Compound  System  Functional  Remark  Result
O dangling bond with two Al back bonds close to the interface of amorphous Al$_{2}$O$_{3}$ on monolayer MoS$_{2}$  1.2 Å deep in a-Al$_{2}$O$_{3}$, measured from interface 1  TASK  one site in one model; a metastable level in HSE06; the same calculation in HSE06 missed its lab check  transition level above valence band of monolayer MoS2 (0/-1) 0.07 eV
an O dangling bond (backed by three Hf) near the interface of amorphous HfO2 on monolayer MoS2  1.5 Å into the amorphous HfO2 from interface 2  HISS  one site in one model; a metastable level in HSE06; the defect moves or rebonds away from this site; the same calculation in HSE06 missed its lab check  transition level above valence band of monolayer MoS2 (+1/0) 0.91 eV